DFT results

compound	functional	result
BP doped to 10^19.6 cm⁻³ with silicon, grown at 1100 °C in 10^−1 bar of hydrogen with the anion chemical potential a fraction 0 of the way from the anion-poor to the anion-rich limit, and subsequently annealed at 700 °C	our DFT code (r2SCAN)	log10 of the hole concentration in cm⁻³ 19.60; acceptor transition level relative to the VBM 0.0762 eV; log10 dopant solubility [cm^-3] 19.48; dopant chemical potential relative to saturation 0.0631 eV
GaAs:Be (N_Be = 10^19.8 cm⁻³, T_growth = 800 °C, anion share = 0.55)	HSE (33% exact exchange) defect energies in mass action	log10 of the hole concentration in cm⁻³ 19.80; log10 dopant solubility [cm^-3] 20.05; dopant chemical potential relative to saturation -0.113 eV
Nb-doped (10^20.67 cm⁻³) WSe₂ alloyed with 15% MoSe₂ and grown at 1075 °C with an anion share of 0.84	HSE06 defect energies in mass action	log10 of the hole concentration in cm⁻³ 20.67; log10 dopant solubility [cm^-3] 20.70; dopant chemical potential relative to saturation -0.0201 eV
400 °C-annealed GaAs with an AlAs content of 30% and zinc doping of 10^18.5 cm⁻³ (growth conditions: 850 °C, anion share 0.6, 10^−1 bar hydrogen)	VASP (PBEsol with hybrid band edges)	log10 of the hole concentration in cm⁻³ 18.28; decimal logarithm of the compensation charge density in cm⁻³ 15.46; log10 dopant solubility [cm^-3] 19.90; dopant chemical potential relative to saturation -0.592 eV